Within B2GP-PLYP-D3(BJ)//ωB97X-D3(BJ), the gas-phase dissociative ionization e⁻ + PH2(NEtMe) → PH2 + NEtMe⁺ (rearranged) + 2 e⁻ (remark: not checked against measurements) is found to have a thermochemical threshold at 0 K of 7.90 eV.
Within r²SCAN-D4//ωB97X-D3(BJ), the gas-phase dissociative ionization e⁻ + MeSH → CH3⁺ + SH + 2 e⁻ (parent molecule: methanethiol) (remark: not checked against measurements) is found to have a thermochemical threshold at 0 K of 13.07 eV.
Within ωB97M-V//ωB97X-D3(BJ), the gas-phase dissociative electron attachment e⁻ + WI6 → WI5 + I⁻ (remark: not checked against measurements; far from the other functionals; the neutral has a lower form) is found to have a thermochemical threshold at 0 K of -2.73 eV.
Within ωB97M-V//ωB97X-D3(BJ), dissociative electron attachment to gas-phase ZrCl₄(C₂H₄) yielding ZrCl₃(C₂H₄)⁻ + Cl (remark: not checked against measurements) is found to have a thermochemical threshold at 0 K of 1.50 eV.
Within CCSD(T)//ωB97X-D3(BJ), the gas-phase electron-impact dissociative ionization e + SnH₃(SiH₃) → SnH₂(SiH₃)⁺ + H + 2e (remark: not checked against measurements) is found to have a thermochemical threshold at 0 K of 10.34 eV.
the gas-phase dissociative electron attachment e⁻ + LaCl2(SMe) → LaCl2 + SMe⁻ was studied in B2GP-PLYP-D3(BJ)//ωB97X-D3(BJ) (remark: not checked against measurements), where its thermochemical threshold at 0 K equals 2.00 eV.
the gas-phase dissociative ionization e⁻ + GaHMe2 → GaMe2⁺ + H + 2 e⁻ was studied in r²SCAN-D4//ωB97X-D3(BJ) (remark: not checked against measurements), where its thermochemical threshold at 0 K equals 9.32 eV.
the gas-phase electron-impact dissociative ionization BCl₂I + e⁻ → I⁺ + BCl₂ + 2e⁻ was studied in ωB97M-V//ωB97X-D3(BJ) (remark: not checked against measurements), where its thermochemical threshold at 0 K equals 13.74 eV.
the gas-phase dissociative electron attachment e⁻ + dmamp → (CH3)2NCH2C(O)CH3 + CH3⁻ (parent molecule: 1-dimethylamino-2-methyl-2-propoxyl radical) was studied in r²SCAN-D4//ωB97X-D3(BJ) (remark: not checked against measurements), where its thermochemical threshold at 0 K equals 0.46 eV.
the gas-phase dissociative electron attachment e⁻ + BMe2I → BMeI⁻ + CH3 was studied in ωB97M-V//ωB97X-D3(BJ) (remark: not checked against measurements), where its thermochemical threshold at 0 K equals 3.42 eV.
Within B2GP-PLYP-D3(BJ)//ωB97X-D3(BJ), the gas-phase dissociative electron attachment e⁻ + ZrCl4(NCMe) → ZrCl4⁻ + MeCN (NCMe: acetonitrile) (remark: not checked against measurements) is found to have a thermochemical threshold at 0 K of -0.75 eV.
Within B2GP-PLYP-D3(BJ)//ωB97X-D3(BJ), the gas-phase dissociative electron attachment e⁻ + ZnH2 → ZnH + H⁻ (remark: not checked against measurements) is found to have a thermochemical threshold at 0 K of 2.75 eV.